[LAK on r2SCAN geometries] amorphous form of In₂O₃, In atom (bonded to 6 O; 3.37 Å from the defect) at an O vacancy (charge +2; the missing O was bonded to 3 In; nearest metals In at 2.2 Å, In at 2.4 Å, In at 2.6 Å, In at 3.0 Å and In at 3.4 Å) (remark: such values missed their lab check, which had only other elements; a learned potential made the glass): quadrupole coupling C_Q of ¹¹⁵In = 148 MHz
[r2SCAN+rVV10//rev-vdW-DF2] reaction SiH3CH3* → CH3* + SiH3* on Si-terminated MnP-type RhSi(011) (axes b < a < c) precovered with 8.8 CH3 per nm², 1.58 nm² surface supercell (remark: the same calculation in rev-vdW-DF2 missed its lab check on clean surfaces' barriers; the layer rearranges into a lower form than its reference; the layer has a lower arrangement that the search missed; counts from the reactant's rearranged layer; the top may be too high, as its layer is in a higher form than the reactant's; the search may have missed a lower arrangement of the layer; only an estimate, as no saddle converged): activation barrier from the adsorbed reactant = 3.54 eV
[PBEsol] β-Si₃N₄(0001) with surface densities of 6.0 nm⁻² for NH₂ and 6.0 nm⁻² for NH, band of the rock of CH3 bonded to C (mixed with the C-C stretch of CH3 bonded to C; the 3rd highest in wavenumber of 4 such; 4 modes per cell) at the reacting site after the step N-H* + Mo(NtBu)2(NMe2)2 → N-Mo(NtBu)2(NMe2)* + HNMe2, 1.5 nm² supercell (remark: such values missed their lab check in r2SCAN+rVV10; the product may have lower forms): harmonic wavenumber (intensity-weighted mean) = 895 cm-1
[r2SCAN] tungsten (space group Im3̄m), periodically ordered alloy containing 1 Mn_W per 16 W lattice sites, W₁₅Mn cell in Pm-3m, no net charge, uniaxial-stress tension in [100], other stress components zero: transverse strain (perpendicular to the load and to [010], at 1% tensile strain) = -0.3 %, transverse strain (perpendicular to the load and to [010], at 2.5% tensile strain) = -0.7 %, transverse strain (perpendicular to the load and to [010], at 5% tensile strain) = -1.4 %, transverse strain (perpendicular to the load and to [010], at 7.5% tensile strain) = -2.1 %, transverse strain (perpendicular to the load and to [010], at 10% tensile strain) = -2.8 %, transverse strain (perpendicular to the load and to [010], at 12.5% tensile strain) = -3.6 %
[HSE06 on r2SCAN geometries] amorphous InZnO_x (In/Zn = 1/1), O atom (bonded to 2 In and 2 Zn at 2.00 to 2.20 Å), melt-quench model no. 6, without defects (remark: such values missed their lab check; a learned potential made the glass): quadrupole coupling C_Q of ¹⁷O = 3.58 MHz
[HSE06 on r2SCAN geometries] amorphous Ga-Zn oxide (Ga:Zn = 1:5), O atom (bonded to 1 Ga and 2 Zn; 3.02 Å from the defect) at an O vacancy holding two H (charge +2; as one H on metal and a hydroxyl; the missing O was bonded to 1 Ga and 3 Zn; nearest metals Ga at 1.8 Å, Zn at 1.9 Å, Zn at 2.5 Å, Ga at 3.2 Å and Zn at 3.2 Å) (remark: such values missed their lab check; a learned potential made the glass): quadrupole coupling C_Q of ¹⁷O = 5.68 MHz
[r2SCAN+rVV10 on rescaled r2SCAN geometries] tantalum (space group Im3̄m), migration of the P interstitial (remark: not checked against measurements): migration barrier for diffusion in three dimensions (without zero-point energy) = 0.96 eV, migration barrier for diffusion in three dimensions (with zero-point energy from r2SCAN) = 0.94 eV
[r2SCAN] monoclinic gallium oxide, nearest-neighbor Be_Ga–V_O pair, charge +1, at a 4-fold site of Ga and a 3-fold site of O, Cs symmetry, local vibrational mode: the highest of 2: share of the mode's kinetic energy (on the defect's Be) = 0.68, share of the mode's kinetic energy (on an O 1.56 Å from the defect's Be, the higher in share of 2 such) = 0.14, share of the mode's kinetic energy (on an O 1.56 Å from the defect's Be, the lower in share of 2 such) = 0.13